Simulation summary

| formula | symmetry | system | theory | DOS within ~0.2 eV of E_F [states/eV per atom] |
|---|---|---|---|---|
| Ta2SiP3 | P-4m2 | on the lattice of Hf2SiP3 | TM | 0.296 |